DFT results

| Compound | Symmetry | System | Functional | Remark | Result |
|---|---|---|---|---|---|
| FrSnTe3(0 0 1) surface | P-1 | film thickness 7.1 Å | r2SCAN+D3(BJ)-ATM | - | calculated E_gap 0.56 eV |
| Hf5Si3 | P63/mcm | Hf-site K (K(Hf)) (15-fold site), 1/20 substitution | r²SCAN | - | substitution energy 4.41 eV |
| Sc5P4O | I4 | - | r²SCAN | - | ΔHf -1.94 eV per atom |
| Bi2Te3-type In2Te3 | - | - | optB88-vdW | - | DOS within ~0.4 eV of EF 0.364 states/eV per atom |
| tetragonal BaWO4 | - | O-site Se (Se(O)), Se doping level: 3.12% | DD-RSH-CAM+SOC | - | calculated largest spacing between adjacent energy levels near the Fermi level 5.731 eV; calculated occupied-unoccupied gap 5.731 eV |
| Ti2GaC | R3m | (11-20) surface, 9.1 Å film | PBEsol | - | work function φ 3.03 eV |
| zircon-type LuVO4 | - | vanadium-site Te (Te(V)), 1/8 substitution | r2SCAN+rVV10 | - | total spin magnetic moment of the cell 1 μB; maximum local spin moment 0.161 μB |
| TiNiAl6 | C2 | - | PBEsol | - | ΔHf -0.30 eV per atom |
| Hf2TiGe2 | P4/mbm | - | r²SCAN | - | ΔHf -0.75 eV per atom |
| SnTaVS6 | Cm | freestanding sheet, 1 monolayer | r2SCAN+D3(BJ) | - | mean nearest-neighbor separation 2.430 Å; out-of-plane distance between the outermost atoms 2.905 Å; a 3.481 Å; unit-cell parameter b 18.47 Å |
| Fe3Pd2Pt2Ni2 | Cm | - | r²SCAN | - | atomic volume 13.3 Å3/atom |
| YFeIrSi2 | I-4m2 | - | r2SCAN+SOC | - | DOS within ~0.2 eV of EF 0.414 states/eV per atom |
| Fe4Co4Pt | Imm2 | - | HSE06 | - | magnetic moment 2.23 μ_B/atom |
| Pd7Sn | Fm-3m | Sn-site Al (Al(Sn)), 1/4 substitution | revTPSS | - | DOS within ~0.4 eV of EF 1.136 states/eV per atom |
| MgPbS2(11-20) surface | R-3m | film thickness 7.8 Å | N12 | - | calculated E_gap 2.23 eV |
| KBaMo6Te6 | P-6 | - | r2SCAN-L | - | calculated E_gap 0.00 eV |
| La5AuSn2(0 1 0) surface | Pbam | film thickness 12.8 Å | WC | - | work function φ 1.96 eV |
| Rh2Al5 | P63/mmc | Zn substituting for Rh (12-fold site), 1 in 8 | r²SCAN | - | substitution energy 3.56 eV |
| Li2ScMnSe4 | P2/m | - | TM | - | DOS within ~0.4 eV of EF 0.223 states/eV per atom; near-EF spin polarization 95.17 %; maximum local spin moment 3.864 μB |
| TiW2NbSe8 | P-6m2 | neutral Nb-on-W antisite (Nb(W)), pure-element reservoirs, 36-atom supercell | LAK | doubtful: it includes the strain energy of another functional's geometry | energy of formation -1.16 eV |
| B3PAsSb | Cm | - | MACE-MPA-0 (machine-learned potential) | without LO-TO splitting | highest phonon wavenumber at q = 0 (without LO–TO splitting) 499 1/cm |
| RhCoZnAl(1 1 0) surface | F-43m | film thickness 6.2 Å | r²SCAN | - | maximum local spin moment 1.654 μB |
| Sn2MnTe4 | C2/m | - | HSEsol | - | calculated E_gap 0.00 eV |
| Pt2AgCu4 | R3m | - | PBEsol | - | atomic volume 13.3 Å3/atom |
| CaHf4Zn5(1 1 0) surface | P4/mmm | film thickness 4.7 Å | HSE06 | - | DOS within ~0.2 eV of EF 0.700 states/eV per atom |
| ZrCu2Zn(1 1 0) surface | Fm-3m | film thickness 8.7 Å | PBEsol | - | surface energy γ 1.89 J/m^2 |
| A15 Mo3Pt | Pm-3n | Li substituting for Pt, 1 in 8 | r²SCAN | - | substitution energy 1.65 eV |
| MgZrSb | P4/nmm | - | LDA | - | DOS within ~0.2 eV of EF 0.291 states/eV per atom |
| Ba4Au3Zn | Pmm2 | neutral Zn vacancy (V(Zn)), pure-element reservoirs, 32-atom supercell | PET-OMAD-S (machine-learned potential) | - | energy of formation 0.33 eV |
| Au7CuAl2(1 0 0) surface | I4/mmm | film thickness 8.3 Å | PET-OMAD-S (machine-learned potential) | - | surface energy γ 1.03 J/m^2 |
| Mg3Pd12Ag | P4/mmm | neutral Pd vacancy (V(Pd)) (site 2 of 5), cell size N_atoms = 32 | r2SCAN+D3(BJ)-ATM | - | DOS within ~0.4 eV of EF 0.790 states/eV per atom |
| PdNi5(11-20) surface | P-6m2 | film thickness 7.6 Å | HISS | - | magnetic moment 0.79 μ_B/atom |